Relaxed structures from a DFT study of these cases:
- N on C's site with added H near the interface of SiO2 on the polar faces of 4H-SiC
- N on C's site near the interface of SiO2 on the polar faces of 4H-SiC

They can include metastable forms and reference structures, such as a clean host or a free molecule. Learned potentials proposed many of the starting structures, and made any amorphous part.

A periodic cell (C90H9NO63Si120, charge +1, net moment 1 μB), relaxed in r2SCAN:
283
Lattice="11.0972 0 0 -0.4268 11.089 0 -0.8096 0.6209 25.9901" pbc="T T T"
C 4.054 4.632 0.499
C 4.924 1.63 0.641
C 3.163 7.622 0.621
C 7.952 1.038 0.732
C 0.963 5.298 0.719
C 6.151 6.859 0.695
C 8.268 9.023 0.698
C 10.841 0.109 0.756
C 1.877 2.379 0.751
C 10.003 3.047 0.779
C 7.024 3.885 0.774
C 9.175 6.062 0.81
C 0.174 8.286 0.796
C 5.296 9.811 0.777
C 2.309 10.557 0.75
Si 3.618 2.895 1.221
Si 2.746 5.85 1.157
Si 6.586 2.171 1.341
Si 5.729 5.126 1.285
Si 7.845 7.317 1.344
Si 4.87 8.08 1.323
Si 1.887 8.814 1.33
Si 7.025 10.317 1.261
Si 1.45 0.657 1.366
Si 0.596 3.575 1.371
Si 8.728 4.312 1.383
Si -0.234 6.582 1.425
Si 9.974 9.496 1.367
Si 4.025 11.039 1.351
Si 9.624 1.362 1.487
C 2.743 5.84 3.119
C 6.584 2.147 3.234
C 3.611 2.895 3.157
C 5.72 5.107 3.193
C 7.867 7.315 3.232
C 4.871 8.067 3.212
C 1.895 8.8 3.224
C 7.025 10.308 3.189
C 4.026 11.031 3.236
C 1.457 0.665 3.252
C 9.59 1.386 3.328
C 0.608 3.606 3.255
C 8.725 4.351 3.262
C -0.231 6.568 3.283
C 9.99 9.518 3.254
Si 3.173 1.174 3.84
Si 5.301 3.383 3.834
Si 2.329 4.123 3.806
Si 7.429 5.591 3.849
Si 4.441 6.336 3.815
Si 1.488 7.067 3.839
Si 6.584 8.568 3.83
Si 3.597 9.299 3.85
Si 6.162 0.426 3.853
Si 0.199 1.893 3.909
Si 8.285 2.628 3.888
Si 10.434 4.84 3.882
Si 9.573 7.801 3.88
Si 0.609 10.022 3.868
Si 8.717 10.748 3.891
C 3.172 1.168 5.749
C 5.302 3.377 5.748
C 2.329 4.125 5.723
C 7.434 5.593 5.748
C 4.448 6.338 5.729
C 1.484 7.067 5.741
C 6.584 8.564 5.738
C 3.597 9.293 5.749
C 6.159 0.414 5.757
C 0.189 1.895 5.791
C 8.279 2.627 5.783
C 10.43 4.846 5.766
C 9.577 7.804 5.769
C 0.613 10.025 5.769
C 8.716 10.754 5.779
Si 1.469 0.664 6.389
Si 9.569 1.393 6.386
Si 6.567 2.133 6.387
Si 3.593 2.894 6.359
Si 0.626 3.628 6.37
Si 8.718 4.36 6.373
Si 5.725 5.108 6.361
Si 2.755 5.841 6.372
Si -0.225 6.574 6.364
Si 7.859 7.326 6.361
Si 4.879 8.063 6.363
Si 1.897 8.79 6.375
Si 10.002 9.528 6.393
Si 7.01 10.277 6.394
Si 4.021 11.013 6.362
C -0.218 6.578 8.247
C 7.859 7.333 8.245
C 1.467 0.668 8.286
C 9.565 1.396 8.266
C 6.542 2.119 8.316
C 3.582 2.891 8.267
C 0.63 3.632 8.254
C 8.722 4.356 8.257
C 5.727 5.108 8.258
C 2.757 5.838 8.279
C 4.883 8.065 8.267
C 1.897 8.785 8.272
C 10.004 9.535 8.284
C 7.011 10.287 8.298
C 4.01 11.001 8.267
Si 4.802 1.629 8.849
Si 9.16 6.116 8.833
Si 7.871 0.923 8.936
Si 1.879 2.402 8.91
Si 10.031 3.112 8.856
Si 6.994 3.859 8.861
Si 4.032 4.607 8.907
Si 1.05 5.348 8.909
Si 6.163 6.834 8.894
Si 3.186 7.563 8.912
Si 0.19 8.297 8.899
Si 8.292 9.048 8.909
Si 5.306 9.786 8.91
Si 2.305 10.505 8.899
Si -0.673 11.265 8.907
N 4.507 1.543 10.709
C 10.056 3.109 10.724
C 7.041 3.902 10.717
C 9.183 6.146 10.689
C 1.865 2.412 10.824
C 4.059 4.574 10.822
C 1.063 5.349 10.825
C 6.169 6.841 10.797
C 3.203 7.563 10.824
C 0.192 8.296 10.793
C 8.293 9.057 10.809
C 5.306 9.826 10.822
C 2.295 10.491 10.794
C -0.648 11.268 10.801
C 7.95 0.92 10.854
H 5.493 1.817 11.105
Si 8.783 4.401 11.139
Si 1.468 0.666 11.416
Si 5.786 5.101 11.416
Si -0.24 6.576 11.409
Si 7.891 7.312 11.406
Si 1.886 8.778 11.426
Si 10.018 9.545 11.409
Si 9.65 1.427 11.479
Si 3.509 2.916 11.492
Si 0.596 3.639 11.47
Si 2.778 5.839 11.463
Si 4.907 8.072 11.474
Si 7.03 10.295 11.466
Si 3.949 10.932 11.467
Si 7.031 2.309 11.673
C 8.776 4.349 12.872
C 1.5 0.683 13.27
C 5.844 5.091 13.293
C -0.259 6.554 13.309
C 7.922 7.285 13.301
C 1.897 8.805 13.3
C 10.035 9.57 13.278
C 7.042 10.293 13.348
C 3.622 2.908 13.431
C 0.595 3.639 13.424
C 2.81 5.865 13.367
C 4.939 8.069 13.415
C 4.044 11.012 13.367
C 9.628 1.464 13.462
C 6.715 2.205 13.521
Si 7.673 5.46 13.836
Si 10.242 4.827 13.886
Si 4.577 6.312 13.945
Si 1.446 7.082 13.912
Si 9.618 7.831 13.87
Si 0.636 10.053 13.902
Si 6.198 0.433 13.991
Si 3.181 1.149 13.966
Si 0.265 1.885 14.017
Si 8.441 2.913 13.998
Si 5.379 3.43 13.988
Si 6.683 8.538 13.986
Si 3.574 9.223 14.042
Si 8.757 10.789 13.958
Si 2.276 4.206 14.053
C 8.798 4.474 15.206
H 1.284 7.149 15.357
O 9.558 7.961 15.498
O 0.693 10.227 15.544
O 6.02 0.403 15.596
O 2.989 1.028 15.593
O 5.482 3.641 15.617
O 4.811 6.185 15.571
O 7.006 8.573 15.615
O 8.751 10.528 15.586
O 0.474 1.68 15.672
O 2.041 4.475 15.667
O 3.342 8.96 15.655
Si 1.564 0.555 16.243
Si 8.503 9.017 16.16
H 8.793 4.538 16.29
Si 5.192 4.937 16.553
H 10.423 1.774 17.128
Si 2.407 5.143 17.117
O 2.443 6.76 17.09
Si 3.09 8.254 17.122
Si 6.222 0.735 17.159
O 7.454 1.772 17.293
O 3.89 4.601 17.445
O 6.293 5.291 17.67
O 8.767 8.961 17.724
O 1.677 0.426 17.839
O 4.889 1.444 17.76
O 4.554 8.176 17.785
O 6.097 10.396 17.872
O 10.011 1.512 17.962
O 2.1 9.116 18.067
O 1.497 4.579 18.326
Si 8.599 2.146 18.382
O 8.723 3.768 18.504
Si 5.588 9.059 18.647
O 8.956 6.474 18.689
Si 8.4 7.977 18.953
Si 1.485 10.328 18.955
O 6.787 8.057 19.054
Si 4.565 2.212 19.159
O 3.005 2.611 19.276
Si 5.901 5.035 19.271
O 5.51 3.476 19.408
Si 8.716 5.068 19.478
O 0.063 10.018 19.643
Si 1.887 3.702 19.657
H 4.849 5.927 19.748
O 8.138 1.448 19.768
O 4.85 9.551 19.981
O 7.249 5.223 20.146
O 0.538 2.983 20.194
O 2.506 10.665 20.184
O 4.968 1.161 20.308
O 9.061 8.571 20.286
O 9.824 4.861 20.627
Si 4.06 10.759 20.683
Si 10.094 9.692 20.817
O 2.432 4.659 20.874
Si 8.659 1.163 21.27
Si -0.509 3.592 21.289
O 9.243 10.983 21.296
O 9.519 2.471 21.713
O 1.044 6.701 21.751
O -0.224 9.037 22.078
O 7.347 0.929 22.21
Si 1.647 5.252 22.172
O 4.524 10.654 22.232
O 0.412 4.213 22.493
Si 0.189 7.641 22.755
Si 5.622 11.521 23.07
O 9.957 6.802 23.199
O 2.528 5.516 23.505
O 5.214 1.569 23.827
O 1.135 7.913 24.049
O 8.823 4.461 24.095
O 4.103 3.699 24.221
O 9.754 2.031 24.311
O 5.079 5.987 24.31
O 3.931 8.179 24.265
O 6.673 8.245 24.275
O 2.382 10.114 24.328
O 8.706 10.37 24.33
O 6.158 10.657 24.314
O -0.008 11.239 24.327
O 2.614 1.583 24.362
Si 9.582 5.879 24.465
Si 3.675 5.176 24.6
Si 4.069 2.203 24.743
Si 5.317 7.511 24.814
Si 2.436 8.559 24.759
Si 7.312 9.667 24.832
Si 1.492 11.318 24.894
Si 9.624 11.625 24.879
Si 8.787 3.122 25.038
O 7.435 2.14 25.324
O -0.102 5.66 25.281
O 8.541 6.763 25.352
H 0.987 3.012 25.646
H 6.246 4.494 25.669
H -0.657 8.859 25.69
H 4.455 10.443 25.675

A periodic cell (C90H9NO63Si120, charge +1, net moment 1 μB), relaxed in r2SCAN:
283
Lattice="11.0972 0 0 -0.4268 11.089 0 -0.8096 0.6209 25.9901" pbc="T T T"
C 4.062 4.63 0.499
C 4.931 1.631 0.64
C 3.172 7.62 0.62
C 7.961 1.037 0.728
C 0.972 5.297 0.719
C 6.159 6.859 0.692
C 8.278 9.022 0.694
C 10.851 0.107 0.755
C 1.886 2.378 0.752
C 10.014 3.047 0.778
C 7.034 3.886 0.769
C 9.184 6.062 0.806
C 0.184 8.284 0.795
C 5.304 9.812 0.776
C 2.318 10.556 0.75
Si 3.626 2.894 1.222
Si 2.755 5.848 1.157
Si 6.596 2.171 1.335
Si 5.739 5.126 1.282
Si 7.854 7.317 1.34
Si 4.878 8.08 1.32
Si 1.897 8.813 1.33
Si 7.035 10.317 1.256
Si 4.034 11.039 1.349
Si 1.459 0.656 1.367
Si 0.605 3.574 1.372
Si 8.738 4.313 1.379
Si -0.225 6.581 1.423
Si 9.984 9.495 1.365
Si 9.634 1.361 1.484
C 2.751 5.837 3.119
C 6.595 2.148 3.228
C 3.62 2.893 3.158
C 5.729 5.107 3.188
C 7.877 7.315 3.227
C 4.88 8.067 3.209
C 1.906 8.8 3.225
C 7.036 10.307 3.182
C 4.036 11.032 3.235
C 1.469 0.664 3.254
C 9.603 1.385 3.325
C 0.62 3.604 3.258
C 8.736 4.352 3.257
C -0.221 6.567 3.28
C 10.002 9.517 3.251
Si 6.175 0.425 3.844
Si 3.185 1.174 3.844
Si 5.31 3.383 3.83
Si 2.341 4.12 3.811
Si 7.438 5.591 3.842
Si 4.449 6.337 3.811
Si 1.497 7.064 3.836
Si 6.593 8.567 3.823
Si 0.211 1.89 3.912
Si 8.298 2.629 3.879
Si 10.445 4.84 3.881
Si 9.583 7.8 3.876
Si 3.609 9.302 3.85
Si 0.62 10.021 3.868
Si 8.728 10.747 3.886
C 6.177 0.416 5.744
C 5.312 3.378 5.741
C 2.344 4.117 5.734
C 7.44 5.595 5.739
C 4.453 6.34 5.723
C 1.494 7.062 5.736
C 6.592 8.564 5.73
C 3.185 1.167 5.758
C 0.203 1.891 5.796
C 8.295 2.63 5.769
C 10.442 4.845 5.766
C 9.586 7.804 5.765
C 3.611 9.3 5.753
C 0.625 10.023 5.77
C 8.728 10.752 5.773
Si 1.482 0.66 6.4
Si 9.578 1.393 6.379
Si 6.585 2.135 6.365
Si 3.614 2.886 6.374
Si 0.637 3.624 6.376
Si 8.725 4.362 6.362
Si 5.729 5.111 6.35
Si 2.763 5.837 6.372
Si -0.216 6.574 6.363
Si 7.866 7.327 6.354
Si 4.888 8.064 6.36
Si 1.909 8.784 6.367
Si 10.012 9.528 6.389
Si 7.021 10.275 6.383
Si 4.047 11.024 6.365
C 8.723 4.363 8.244
C 5.724 5.114 8.242
C -0.213 6.582 8.246
C 7.863 7.336 8.236
C 1.487 0.656 8.313
C 9.575 1.396 8.258
C 6.576 2.128 8.273
C 3.614 2.877 8.301
C 0.641 3.624 8.261
C 2.759 5.831 8.278
C 4.889 8.064 8.264
C 1.913 8.776 8.256
C 10.015 9.537 8.281
C 7.023 10.282 8.284
C 4.054 11.021 8.279
Si 10.028 3.116 8.847
Si 6.99 3.868 8.833
Si 9.161 6.12 8.825
Si 7.876 0.918 8.916
Si 4.881 1.647 8.894
Si 1.901 2.395 8.921
Si 4.035 4.608 8.914
Si 1.048 5.346 8.915
Si 6.168 6.834 8.885
Si 3.194 7.551 8.908
Si 0.202 8.303 8.895
Si 8.303 9.047 8.903
Si 5.327 9.778 8.912
Si 2.355 10.489 8.865
Si -0.67 11.268 8.906
C 10.022 3.125 10.707
C 6.957 3.849 10.691
C 9.153 6.133 10.678
C 2.501 10.374 10.726
C 7.832 0.939 10.832
C 1.923 2.466 10.819
C 4.045 4.582 10.827
C 1.04 5.363 10.829
C 6.168 6.836 10.787
C 3.214 7.522 10.822
C 0.205 8.316 10.792
C 8.305 9.053 10.803
C 5.34 9.794 10.825
C -0.752 11.282 10.791
N 4.869 1.646 10.868
Si 8.715 4.376 11.114
H 1.685 10.984 11.092
Si 5.764 5.107 11.403
Si -0.266 6.58 11.406
Si 7.88 7.312 11.399
Si 1.926 8.732 11.426
Si 10.016 9.551 11.414
Si 9.549 1.476 11.495
Si 6.608 2.184 11.462
Si 3.58 2.915 11.518
Si 0.561 3.656 11.496
Si 2.759 5.822 11.468
Si 4.906 8.057 11.472
Si 7.039 10.283 11.457
Si 4.069 10.971 11.492
Si 0.991 1.133 11.654
C 8.719 4.356 12.84
C 1.453 0.7 13.344
C 5.801 5.095 13.278
C -0.3 6.556 13.307
C 7.89 7.287 13.295
C 1.874 8.808 13.297
C 10.007 9.579 13.282
C 7.012 10.292 13.343
C 6.582 2.19 13.37
C 2.775 5.867 13.373
C 4.913 8.067 13.414
C 4.013 11.006 13.388
C 9.541 1.475 13.486
C 3.574 2.922 13.452
C 0.544 3.664 13.458
Si 7.617 5.461 13.816
Si 8.327 2.904 13.909
Si 10.171 4.823 13.879
Si 4.545 6.312 13.943
Si 1.407 7.082 13.912
Si 9.584 7.834 13.866
Si 0.606 10.053 13.909
Si 6.164 0.44 13.979
Si 3.151 1.161 13.981
Si 5.33 3.433 13.975
Si 6.655 8.538 13.984
Si 3.549 9.22 14.043
Si 8.713 10.793 13.965
Si 0.185 1.914 14.063
Si 2.231 4.218 14.069
C 8.681 4.434 15.169
H 1.251 7.158 15.358
O 9.529 7.957 15.495
O 6.04 0.458 15.587
O 2.953 1.04 15.607
O 5.485 3.633 15.602
O 4.797 6.175 15.567
O 6.98 8.572 15.613
O 0.67 10.228 15.552
O 8.725 10.525 15.591
O 0.416 1.687 15.719
O 2.018 4.476 15.685
O 3.324 8.961 15.656
Si 8.478 9.014 16.162
Si 1.527 0.56 16.255
H 8.654 4.474 16.255
Si 5.186 4.926 16.543
Si 2.402 5.145 17.127
O 2.439 6.761 17.09
Si 3.08 8.257 17.125
Si 6.221 0.753 17.16
H 10.418 1.759 17.163
O 7.45 1.788 17.312
O 3.886 4.591 17.438
O 6.288 5.282 17.661
O 8.754 8.962 17.723
O 4.884 1.453 17.762
O 4.547 8.181 17.781
O 1.232 11.513 17.849
O 6.086 10.401 17.854
O 10.002 1.506 17.999
O 2.094 9.116 18.073
O 1.498 4.591 18.344
Si 8.594 2.153 18.402
O 8.725 3.776 18.513
Si 5.581 9.069 18.639
O 8.952 6.483 18.699
Si 8.39 7.984 18.957
Si 1.477 10.328 18.962
O 6.776 8.064 19.051
Si 4.557 2.218 19.162
O 2.996 2.61 19.281
Si 5.893 5.04 19.263
O 5.498 3.483 19.414
Si 8.711 5.077 19.486
O 0.057 10.012 19.65
Si 1.884 3.706 19.668
H 4.841 5.937 19.73
O 8.121 1.462 19.788
O 4.846 9.564 19.973
O 7.238 5.232 20.143
O 0.532 2.994 20.204
O 2.499 10.667 20.19
O 4.961 1.167 20.311
O 9.043 8.584 20.291
O 9.812 4.87 20.641
Si 4.055 10.765 20.684
Si 10.085 9.697 20.823
O 2.437 4.657 20.887
Si 8.657 1.172 21.282
Si -0.514 3.603 21.299
O 9.245 10.994 21.302
O 9.517 2.48 21.725
O 1.051 6.707 21.752
O -0.231 9.038 22.081
O 7.349 0.931 22.224
Si 1.649 5.257 22.18
O 4.524 10.656 22.231
O 0.409 4.224 22.501
Si 0.193 7.645 22.755
Si 5.622 11.518 23.074
O 9.964 6.8 23.198
O 2.529 5.523 23.512
O 5.217 1.566 23.834
O 1.139 7.92 24.049
O 8.832 4.46 24.094
O 4.102 3.699 24.216
O 9.769 2.031 24.312
O 5.085 5.984 24.309
O 3.938 8.177 24.263
O 6.681 8.242 24.272
O 2.394 10.115 24.33
O 8.709 10.373 24.326
O 6.159 10.65 24.315
O 0 11.23 24.327
O 2.616 1.584 24.363
Si 9.591 5.877 24.463
Si 3.68 5.176 24.6
Si 4.07 2.204 24.743
Si 5.324 7.509 24.811
Si 2.443 8.559 24.758
Si 7.319 9.666 24.829
Si 1.499 11.316 24.894
Si 9.633 11.623 24.877
Si 8.799 3.121 25.036
O 7.447 2.138 25.321
O -0.093 5.659 25.28
O 8.551 6.764 25.349
H 0.995 3.01 25.647
H 6.256 4.496 25.665
H -0.644 8.858 25.689
H 4.46 10.443 25.673

A periodic cell (C90H9NO63Si120, charge +2), relaxed in r2SCAN:
283
Lattice="11.0972 0 0 -0.4268 11.089 0 -0.8096 0.6209 25.9901" pbc="T T T"
C 4.059 4.631 0.498
C 4.927 1.63 0.637
C 3.17 7.62 0.617
C 7.957 1.035 0.723
C 1.883 2.377 0.748
C 0.968 5.297 0.714
C 6.156 6.859 0.691
C 8.273 9.021 0.692
C 2.315 10.554 0.745
C 10.847 0.106 0.751
C 10.009 3.045 0.774
C 7.029 3.884 0.768
C 9.181 6.061 0.805
C 0.181 8.284 0.793
C 5.3 9.81 0.774
Si 2.752 5.849 1.148
Si 3.624 2.894 1.211
Si 7.031 10.315 1.249
Si 6.591 2.168 1.328
Si 5.735 5.127 1.276
Si 7.85 7.316 1.336
Si 4.875 8.079 1.316
Si 1.895 8.812 1.322
Si 4.03 11.037 1.341
Si 1.455 0.654 1.355
Si 0.601 3.575 1.361
Si 8.734 4.311 1.372
Si -0.228 6.581 1.417
Si 9.978 9.494 1.356
Si 9.629 1.358 1.475
C 2.748 5.839 3.117
C 1.464 0.661 3.248
C 6.591 2.145 3.226
C 3.617 2.893 3.153
C 5.726 5.108 3.188
C 7.872 7.313 3.228
C 4.875 8.067 3.211
C 1.904 8.798 3.222
C 9.995 9.514 3.248
C 7.03 10.306 3.183
C 4.033 11.029 3.231
C 9.595 1.382 3.32
C 0.615 3.605 3.252
C 8.73 4.35 3.255
C -0.224 6.568 3.28
Si 6.169 0.423 3.841
Si 3.183 1.171 3.825
Si 5.311 3.383 3.816
Si 2.339 4.123 3.793
Si 7.435 5.59 3.839
Si 4.445 6.336 3.807
Si 1.494 7.065 3.834
Si 6.589 8.566 3.821
Si 3.604 9.301 3.847
Si 0.203 1.889 3.891
Si 8.293 2.627 3.873
Si 10.438 4.841 3.867
Si 9.578 7.798 3.872
Si 0.614 10.014 3.851
Si 8.722 10.744 3.88
C 3.181 1.165 5.746
C 5.319 3.379 5.734
C 2.341 4.12 5.726
C 7.439 5.591 5.745
C 4.45 6.339 5.727
C 1.491 7.065 5.744
C 6.587 8.561 5.733
C 6.167 0.414 5.751
C 0.194 1.89 5.78
C 8.291 2.627 5.771
C 10.433 4.85 5.759
C 9.581 7.8 5.766
C 3.604 9.301 5.759
C 0.615 10.01 5.758
C 8.72 10.75 5.773
Si 1.47 0.642 6.336
Si 3.625 2.89 6.327
Si 0.625 3.632 6.327
Si 5.729 5.113 6.35
Si 9.57 1.389 6.372
Si 6.582 2.132 6.364
Si 8.721 4.358 6.365
Si 2.761 5.842 6.37
Si -0.22 6.576 6.361
Si 7.861 7.323 6.354
Si 4.884 8.063 6.361
Si 1.906 8.788 6.376
Si 10.002 9.522 6.384
Si 7.013 10.271 6.383
Si 4.037 11.022 6.37
C 0.635 3.623 8.235
C 5.723 5.109 8.248
C 7.858 7.33 8.24
C 1.463 0.627 8.264
C 9.569 1.392 8.26
C 6.572 2.128 8.28
C 3.624 2.875 8.281
C 8.732 4.354 8.258
C 2.756 5.835 8.288
C -0.215 6.574 8.251
C 4.882 8.064 8.269
C 1.904 8.791 8.28
C 10.006 9.529 8.28
C 7.011 10.279 8.287
C 4.033 11.024 8.302
Si 1.899 2.35 8.604
Si 6.993 3.866 8.843
Si 9.158 6.116 8.832
Si 7.87 0.911 8.916
Si 4.886 1.643 8.906
Si 10.03 3.101 8.861
Si 4.036 4.619 8.918
Si 1.05 5.351 8.916
Si 6.162 6.836 8.891
Si 3.188 7.564 8.92
Si 0.193 8.298 8.903
Si 8.291 9.042 8.904
Si 5.313 9.778 8.92
Si 2.335 10.505 8.908
Si -0.693 11.254 8.902
H 1.927 3.125 10.131
C 10.059 3.101 10.733
C 6.969 3.849 10.701
C 9.155 6.127 10.685
C 7.855 0.932 10.834
C 4.045 4.595 10.838
C 1.044 5.338 10.843
C 6.161 6.845 10.794
C 3.19 7.57 10.832
C 0.191 8.307 10.798
C 8.289 9.056 10.804
C 5.301 9.812 10.831
C 2.33 10.556 10.799
C -0.68 11.286 10.797
N 4.876 1.665 10.887
C 1.93 2.459 11.013
Si 8.73 4.367 11.126
Si 1.445 0.661 11.419
Si 5.776 5.114 11.415
Si -0.267 6.576 11.42
Si 7.878 7.311 11.408
Si 1.893 8.803 11.435
Si 10.005 9.547 11.412
Si 9.577 1.435 11.479
Si 6.632 2.184 11.479
Si 2.758 5.85 11.485
Si 4.895 8.07 11.485
Si 7.019 10.283 11.463
Si 4.013 10.986 11.501
Si 3.648 2.941 11.603
Si 0.541 3.677 11.586
C 8.738 4.354 12.851
C 1.473 0.705 13.268
C 5.811 5.095 13.288
C -0.293 6.551 13.321
C 7.896 7.285 13.301
C 1.874 8.814 13.304
C 10.012 9.576 13.277
C 7.016 10.291 13.345
C 6.603 2.187 13.385
C 2.78 5.87 13.385
C 4.915 8.07 13.421
C 4.018 11.007 13.394
C 9.576 1.465 13.452
C 3.607 2.929 13.507
C 0.543 3.653 13.488
Si 7.627 5.458 13.824
Si 8.352 2.896 13.909
Si 10.173 4.824 13.912
Si 1.413 7.091 13.925
Si 9.589 7.835 13.875
Si 0.611 10.06 13.905
Si 6.169 0.436 13.989
Si 3.159 1.153 13.993
Si 0.214 1.885 14.037
Si 5.364 3.437 14.016
Si 4.555 6.316 13.957
Si 6.66 8.539 13.993
Si 8.724 10.786 13.96
Si 2.242 4.222 14.098
Si 3.551 9.223 14.055
C 8.687 4.427 15.181
H 1.256 7.169 15.371
O 9.533 7.966 15.5
O 0.666 10.23 15.542
O 6.038 0.458 15.592
O 2.954 1.026 15.611
O 5.537 3.651 15.633
O 4.806 6.179 15.575
O 6.986 8.578 15.617
O 8.729 10.532 15.584
O 0.436 1.67 15.679
O 2.003 4.491 15.7
O 3.321 8.962 15.662
Si 8.482 9.023 16.171
Si 1.529 0.551 16.262
H 8.653 4.462 16.266
Si 5.199 4.942 16.569
Si 2.403 5.152 17.146
O 2.442 6.766 17.098
Si 3.082 8.262 17.138
Si 6.226 0.755 17.169
H 10.424 1.809 17.166
O 7.458 1.788 17.307
O 3.886 4.589 17.433
O 6.287 5.314 17.689
O 8.758 8.972 17.729
O 4.889 1.458 17.765
O 4.552 8.186 17.782
O 1.65 0.427 17.852
O 6.093 10.402 17.856
O 10.009 1.525 17.989
O 2.093 9.127 18.075
Si 8.597 2.162 18.402
O 1.5 4.594 18.358
O 8.72 3.785 18.51
Si 5.584 9.073 18.646
O 8.953 6.488 18.699
Si 8.393 7.989 18.964
Si 1.474 10.333 18.972
O 6.779 8.068 19.055
Si 4.565 2.223 19.167
O 3.003 2.615 19.281
Si 5.9 5.049 19.292
O 5.508 3.489 19.413
Si 8.717 5.083 19.49
Si 1.889 3.704 19.68
O 0.054 10.017 19.654
O 8.128 1.462 19.784
H 4.843 5.936 19.767
O 4.843 9.569 19.974
O 0.539 2.986 20.213
O 7.25 5.235 20.161
O 2.499 10.677 20.193
O 4.967 1.171 20.315
O 9.046 8.587 20.298
O 9.829 4.872 20.632
Si 4.056 10.771 20.688
Si 10.085 9.702 20.83
O 2.441 4.657 20.896
Si 8.657 1.176 21.282
Si -0.51 3.603 21.301
O 9.245 10.999 21.307
O 9.512 2.487 21.724
O 1.05 6.71 21.753
O -0.23 9.044 22.087
O 7.348 0.935 22.223
Si 1.646 5.26 22.183
O 4.523 10.657 22.234
O 0.408 4.227 22.506
Si 0.189 7.647 22.755
Si 5.622 11.52 23.073
O 9.96 6.804 23.197
O 2.525 5.53 23.517
O 5.218 1.567 23.835
O 8.824 4.463 24.094
O 1.132 7.918 24.053
O 4.098 3.7 24.215
O 9.764 2.031 24.308
O 5.086 5.982 24.311
O 3.936 8.175 24.261
O 6.68 8.24 24.271
O 2.394 10.114 24.327
O 8.708 10.369 24.325
O 6.157 10.652 24.317
O -0.003 11.23 24.324
O 2.612 1.584 24.36
Si 9.587 5.879 24.458
Si 3.678 5.178 24.596
Si 4.067 2.203 24.736
Si 5.322 7.509 24.806
Si 2.441 8.557 24.751
Si 7.316 9.664 24.823
Si 1.497 11.314 24.886
Si 9.629 11.622 24.869
Si 8.794 3.121 25.029
O 7.443 2.137 25.319
O -0.098 5.655 25.278
O 8.551 6.767 25.351
H 0.992 3.01 25.642
H 6.25 4.494 25.663
H -0.647 8.857 25.687
H 4.459 10.44 25.67
